DFT (r2SCAN) run on Zn5Sr in P6/mmm, No. 191 finished: density = 6.31 g/cm3, decomposition energy ΔE_d (compound minus competing phases) = 27 meV per atom, energy of cohesion = 1.76 eV atom⁻¹, Fermi-level density of states = 0.33 per eV per atom
r²SCAN+rVV10 run on Be2MgTe2Se in P3m1, No. 156 finished: density = 4.41 g/cm3, decomposition energy ΔE_d (compound minus competing phases) = 34 meV per atom, energy of cohesion = 3.66 eV atom⁻¹